RPBE on rescaled r2SCAN geometries gives a freestanding NW (wire axis ∥ [111], D = 0.43 nm) of cubic Rh (Fm-3m, #225) (7 atoms per unit cell) (remark: this method missed its lab check on elements' work functions) a Φ of 3.87 eV.
transition-state theory with Eckart tunneling on r2SCAN-D4//ωB97X-D3(BJ) gives the homogeneous gas reaction MoO2Br2 + Si2H6 → MoO(SiH3O)(SiH3)Br2 (addition route) (remark: not checked against measurements; may be far slower at low pressure) a log₁₀[k_∞(100 °C)/(cm³ molec⁻¹ s⁻¹)] of -34.9, a log₁₀[k_∞(200 °C)/(cm³ molec⁻¹ s⁻¹)] of -30.7, a log₁₀[k_∞(300 °C)/(cm³ molec⁻¹ s⁻¹)] of -28.0 and a log₁₀[k_∞(400 °C)/(cm³ molec⁻¹ s⁻¹)] of -26.0.
r2SCAN+rVV10 gives epitaxial Zn lattice-matched in-plane to TiN(111), with a full layer of O at the positions of the next N atoms (2 ML film) (remark: an idealized termination) a surface work function of 4.58 eV, a minimum first-layer–substrate O distance of 2.03 Å, a net atomic charge from Bader analysis, per first-layer atom of 0.26 e and a top-layer spin magnetic moment per atom (Hirshfeld, absolute value) of 0.00 μ_B.
DD-r2SCAN predicts that Cu incorporated on the Hf sublattice (CuHf) in monoclinic HfO2 (P2_1/c, #14) (total spin moment of 1 μB in the 0 charge state and 2 μB in the -1 charge state, with a metastable structure in the -1 charge state) (remark: the same atoms are lower as another defect; the host also self-traps holes; such barriers missed their lab check, and real ones can be far lower) has a hole capture barrier E_b (classical, CCD, initial charge state q = -1) of 0.06 eV and a ΔE_b for h⁺ capture (Marcus), initial charge state -1 of 0.02 eV.